compound  space group  system  method  magnetization M [μB per atom]
Co4AlGe  P-6m2  -  r²SCAN  0.9
ScVSn2  Pmn2_1  spins alternating (001) planes  r²SCAN  0.0
NaMnBi  P4/nmm  -  HSE06  0.0
MnPd2Ni  Pmm2  -  PBEsol  1.1